crystal, symmetry, case, functional, remark, result, experiment
Al3NiRu2, Pmmm, +1.5% uniaxial strain along [100], GGA-PBEsol, -, mean density of states in a window of roughly ±0.4 eV centred on EF 0.374 states/eV per atom, -
YCu4Al8, I4/mmm, -, GGA-PBE, -, mean density of states in a window of roughly ±0.4 eV centred on EF 0.261 states/eV per atom, -
Pd6Ge2Si, P-6, -, GGA-PBEsol, -, mean density of states in a window of roughly ±0.4 eV centred on EF 0.236 states/eV per atom, -
NbWTi2O8, P2/m, +2% biaxial strain in the (010) plane, RPBE, -, mean density of states in a window of roughly ±0.4 eV centred on EF 0.468 states/eV per atom, -
Cu2SiO4, I41/amd, -, GGA-PBE, -, mean density of states in a window of roughly ±0.4 eV centred on EF 0.175 states/eV per atom; spin polarization P close to the Fermi level -7.44 %; max. atomic spin moment ms 0.604 Bohr magnetons, -
Si8C5Ge3, Pm, at 10 GPa, PW91, -, mean density of states in a window of roughly ±0.4 eV centred on EF 0.175 states/eV per atom, -
Ni2CoRuSi8, P2/m, -, GGA-PBE, -, mean density of states in a window of roughly ±0.4 eV centred on EF 0.252 states/eV per atom, -
ReNb3S4Se4, P3m1, -, PBE+D3(BJ), -, mean density of states in a window of roughly ±0.4 eV centred on EF 0.672 states/eV per atom, -
CdS, P-6m2, -, PBE+D3(BJ), doubtful, mean density of states in a window of roughly ±0.4 eV centred on EF 0.178 states/eV per atom, -
PbMo6S8 Chevrel phase, -, -, GGA-PBEsol, doubtful, mean density of states in a window of roughly ±0.4 eV centred on EF 0.473 states/eV per atom, -
MgNi2O4, Fd-3m, no spin, r²SCAN, doubtful, mean density of states in a window of roughly ±0.4 eV centred on EF 0.895 states/eV per atom, -
PdMn, P4/mmm, -, GGA-PBEsol, -, mean density of states in a window of roughly ±0.4 eV centred on EF 0.555 states/eV per atom; max. atomic spin moment ms 3.525 Bohr magnetons, "PdMn (CuAuI type, P4/mmm): ordered moment = 4.4 μB (for Mn, 298 K, neutron diffraction)"
Pb2Si4C3Ge3, P3m1, at 0.5 GPa, GGA-PBE, -, mean density of states in a window of roughly ±0.4 eV centred on EF 0.218 states/eV per atom, -
V3NbO8, Cmmm, +3.38% shear strain between [001] and [010], GGA-PBEsol, -, mean density of states in a window of roughly ±0.4 eV centred on EF 0.446 states/eV per atom; spin polarization P close to the Fermi level 80.99 %; max. atomic spin moment ms 1.018 Bohr magnetons; E_strained − E_unstrained 4.631 meV atom⁻¹; shear stress component 4.293 GPa, -
Mo3ReS8, Imm2, +1% biaxial strain in the (010) plane, vdW-DF2, -, mean density of states in a window of roughly ±0.4 eV centred on EF 0.327 states/eV per atom, -
PbCdTe2, R-3m, -, MS2, -, mean density of states in a window of roughly ±0.4 eV centred on EF 0.135 states/eV per atom, -
PtS2, Pa-3, -, rVV10, -, mean density of states in a window of roughly ±0.4 eV centred on EF 0.736 states/eV per atom; shear modulus (VRH average) 41.49 GPa; Hill Young's modulus EH 112.1 GPa; ΔE vs. 1T structure 237.5 meV atom⁻¹; ν_VRH 0.350; polycrystalline longitudinal sound velocity 4.716 km s⁻¹, -
FeMnAs, P4/nmm, -, GGA-PBE, -, mean density of states in a window of roughly ±0.4 eV centred on EF 0.759 states/eV per atom; max. atomic spin moment ms 3.074 Bohr magnetons, "ordered moment = 3.6 μB (tetragonal, for Mn, 290 K)"
NbTi3O8, Pmm2, +4.5% biaxial strain in the (100) plane, LAK, -, mean density of states in a window of roughly ±0.4 eV centred on EF 0.531 states/eV per atom, -
WSnS4, P2/m, -, GGA-PBE, -, mean density of states in a window of roughly ±0.4 eV centred on EF 0.348 states/eV per atom, -
RuIr3O8, R-3, +3% biaxial strain in the (11-20) plane, DFT-LDA, doubtful, mean density of states in a window of roughly ±0.4 eV centred on EF 0.627 states/eV per atom, -
Na3Fe3NiO8, R-3m, -, GGA-PBEsol, doubtful, mean density of states in a window of roughly ±0.4 eV centred on EF 0.549 states/eV per atom; spin polarization P close to the Fermi level -93.90 %; max. atomic spin moment ms 1.184 Bohr magnetons, -
ordered TaS0.75Se1.25, Pm, -, PBE+D3(BJ), doubtful, mean density of states in a window of roughly ±0.4 eV centred on EF 0.622 states/eV per atom, -
ordered W0.125Mo0.875N, P3m1, -, GGA-PBEsol, -, mean density of states in a window of roughly ±0.4 eV centred on EF 0.397 states/eV per atom; shear modulus (VRH average) 226.8 GPa; Hill Young's modulus EH 564.9 GPa; second-order elastic constant C11 573.7 GPa; second-order elastic constant C12 208.6 GPa; second-order elastic constant C13 259.1 GPa, -
ordered NiGe0.375Si0.625, Pm, -, r²SCAN, -, mean density of states in a window of roughly ±0.4 eV centred on EF 0.272 states/eV per atom, -
Na2OsSe4, P-62m, -, GGA-PBE, -, mean density of states in a window of roughly ±0.4 eV centred on EF 0.648 states/eV per atom, -
SnPbAl12, P4/mmm, at 6 GPa, optB86b-vdW, doubtful, mean density of states in a window of roughly ±0.4 eV centred on EF 0.569 states/eV per atom, -
IrRu6, P-3m1, at 1.5 GPa, PW91, -, mean density of states in a window of roughly ±0.4 eV centred on EF 0.886 states/eV per atom, -
Ge2Sc2Te5, P-3m1, P-3m1 order with 14% unlike pairs, DFT-LDA, -, mean density of states in a window of roughly ±0.4 eV centred on EF 0.223 states/eV per atom, -
HfTiN2, C2, -, r²SCAN, -, mean density of states in a window of roughly ±0.4 eV centred on EF 0.379 states/eV per atom, -
ZrTi2N3, C2/m, -1.2% biaxial strain in the (010) plane, r²SCAN, -, mean density of states in a window of roughly ±0.4 eV centred on EF 0.377 states/eV per atom; E_strained − E_unstrained 5.466 meV atom⁻¹; mean in-plane stress (negative in compression) -6.869 GPa, -
Ga4Fe, Im-3m, -, PBE+rVV10L, doubtful, mean density of states in a window of roughly ±0.4 eV centred on EF 0.765 states/eV per atom; shear modulus (VRH average) 53.23 GPa; Hill Young's modulus EH 135.3 GPa; second-order elastic constant C11 165.4 GPa; second-order elastic constant C12 65.10 GPa; second-order elastic constant C44 55.39 GPa, -